{"formula": "Ti2Ta2NbVC6", "sg": "Amm2, orthorhombic", "xc": "DFT-LDA", "remark": "doubtful: it includes the strain energy of another functional's geometry", "ΔE_mix vs. I4mm TiTaNbC3 and I4mm TiTaVC3 [meV atom⁻¹]": 7.026}
{"formula": "Rb2Cd8AsP5", "sg": "P2/m, monoclinic", "xc": "DFT (PBE)", "V/N [Å3/atom]": 26}